First-principles data

Ruddlesden-Popper SrLa2Al2O7, element: Al by DFT-r2SCAN → electric field gradient Vzz at the Al site 1.42 10²¹ V/m², EFG asymmetry parameter η at Al 0.00, NQCC of ²⁷Al 5.03 MHz, highest nuclear quadrupole resonance frequency of ²⁷Al 1.51 MHz